First-principles data

1. HfAu6Zn5 [P2/m]: r2SCAN meta-GGA states at the Fermi level 0.26 per eV per atom
2. Y₃Co₆Ga₂ [Im-3m, No. 229]: r2SCAN meta-GGA volume 16.0 Å³/atom
3. NH₄NaS [R-3m, No. 166]: r2SCAN+rVV10 mean Bader basin volume (Na) 11.0 Å³, mean Bader basin volume (N) 16.9 Å³, mean Bader basin volume (H) 2.7 Å³, mean Bader basin volume (S) 42.7 Å³
4. Na2Ag2CuCl6 [C2/m]: r2SCAN meta-GGA electron mass (along b) 9.8 m_e, electron mass (at 9° from [101]) 13 m_e, electron mass (at 7° from [10−1]) 19 m_e